{"compound": "NiZn2O4", "space_group": "Imma", "system": "-1.5% biaxial strain in the (010) plane", "method": "SevenNet-0 (machine-learned potential)", "atomic volume [Å³ per atom]": 10}
{"compound": "CdHg2Zn2S5", "space_group": "R3m", "method": "Stillinger-Weber (force field)", "B_0 [GPa]": 81}
{"compound": "brownmillerite Sr2In2O5", "system": "-0.5% uniaxial strain along [010]", "method": "r2SCAN", "average electron effective mass [m0]": 0.32}
{"compound": "Sn2Ge2SSeTe2", "space_group": "R3m", "method": "PET-OMat-S (machine-learned potential)", "remark": "without LO-TO splitting", "highest-frequency Γ mode without LO–TO splitting [1/cm]": 214}